DFT results

- Mg2 Pd1 Zn5 (No. 139), Mn_Mg, 1 in 8: r²SCAN+rVV10 near-Fermi-level density of states (DOS, window half-width ≈ 0.4 eV) 0.305 states/eV per atom, spin polarisation in the vicinity of the Fermi level -11.49 %, maximum local spin moment 3.825 μB
- C6 Hf2 Nb3 Ta1 (No. 164), V_C⁰ (next to 3 Hf and 3 Nb), 48-atom cell: DFT (r2SCAN) average outward displacement of the defect's nearest neighbors 0.065 Å, largest atomic shift in the host crystal 0.085 Å